DFT results

LC-ωPBE-D3(BJ)/SMD//B3LYP-D4 gives the aqueous-phase water attack that cleaves the Si-C bond of a low-k carbon-doped oxide model (the Si(OSiH₃)₂(OH)-CH₃ cluster) (3 further explicit waters, in pure water, an alternative to the lowest path found, dissociative path) (remark: this method missed its lab check; rough, as a constrained structure stands in for a saddle) a Gibbs energy barrier at 25 °C (largest rise from the reactants or any minimum reached first) of 210.1 kJ/mol.